Calculated properties

GGA-PBEsol predicts that triclinic NaBr3 (sodium tribromide) in #2 (remark: doubtful: it relaxed to a cell whose proportions differ from the given one's by over 8%) has a volume of 33.0 Å³/atom.
GW (G0W0 from HSE06) gives InGa3Sb4 in P-43m a calculated smallest direct gap of 0.654 eV. Experimentally, Ga0.75In0.25Sb (alloy, F-43m) has a band gap of 0.5 eV (polycrystal, 300 K, electrical and optical).